PBEsol run on diffusion of the pair of substitutional Cl and a vacancy on Al sites along the Σ5 (310)[001] symmetric tilt grain boundary in CsCl-type IrAl (remark: not checked against measurements) finished: ΔE_seg (reference: same defect in bulk IrAl, negative = segregation favored) = -2.25 eV